Computed values

r²SCAN run on amorphous InGaZnO4, O atom (bonded to 1 In, 1 Ga and 1 Zn; 3.21 Å from the defect) at an O vacancy holding one H (charge +1; as H on metal; the missing O was bonded to 2 Ga and 1 Zn; nearest metals Ga at 1.8 Å, Zn at 2.0 Å, Ga at 2.8 Å, Zn at 3.2 Å and In at 3.3 Å) (remark: not checked against measurements; a learned potential made the glass; without the cell's charged background, about 0.2 eV higher per unit of positive charge; with the core hole its sign may differ) finished: initial-state oxygen 1s core-electron binding energy minus its mean value in the film without defects = -0.25 eV, initial-state ΔBE(O 1s) vs. the same atom without the defect = 0.02 eV